DFT results

| formula | symmetry | method | result |
|---|---|---|---|
| SrLaIn6 | Pmm2 | r²SCAN | nearest-neighbour In–In distance 3.11 Å; shortest La–In distance 3.38 Å; shortest Sr–In distance 3.43 Å |
| Ac3 Cs4 Pr1 S8 | R-3m, No. 166 | r2SCAN+rVV10 | shortest Pr–S distance 2.92 Å; shortest Ac–S distance 2.99 Å; shortest Cs–S distance 3.53 Å |
| In7 Sr11 | Fm-3m, No. 225 | r²SCAN | nearest-neighbour In–In distance 3.02 Å; shortest Sr–In distance 3.43 Å; nearest-neighbour Sr–Sr distance 4.00 Å |
| F9 Fr1 Hg3 | P6/mmm, No. 191 | r²SCAN | shortest Hg–F distance 2.15 Å; shortest Fr–F distance 3.53 Å |
| BaEu | P4/nmm | r²SCAN | nearest-neighbour Eu–Eu distance 3.76 Å; nearest-neighbour Ba–Ba distance 4.22 Å |
| Cl2 Cr1 Cs2 F4 | I4/mmm, No. 139 | r2SCAN+U+rVV10 | shortest Cr–F distance 1.81 Å; shortest Cr–Cl distance 2.33 Å; shortest Cs–F distance 3.25 Å |
| Cu1 S3 Sn2 Te1 | R-3m, No. 166 | r2SCAN+rVV10 | shortest Cu–S distance 2.25 Å; shortest Sn–S distance 2.60 Å; shortest Sn–Te distance 2.90 Å |
| Mn2 Ni3 O24 P6 Ti1 | P1, No. 1 | r2SCAN+U | shortest P–O distance 1.48 Å; shortest Ti–O distance 1.84 Å; shortest Mn–O distance 1.94 Å; shortest Ni–O distance 1.94 Å |